DFT results

compound & space group & system & method & remark & result \\
\hline
AgBiO$_2$ & C2/m & - & HSE06@PBE & - & calculated band gap 2.2 eV \\
Hf$_2$Si$_4$TiZr & Pm & +2.25% [010]/[001] shear strain & DFT (PBE) & - & density of states within about 0.2 eV of the Fermi level 0.255 states/eV per atom \\
NbO$_6$Rb$_2$Ta & Pmm2 & P = 5 GPa & DFT (PBE) & doubtful & hole mass (harmonic mean over directions) 1.465 m_e \\
Ni2Ag3Cu2Ga & Pmmm & -2% biaxial strain in the (001) plane & DFT (PBE) & - & longest distance from Cu to its first shell of neighbours 2.751 Å \\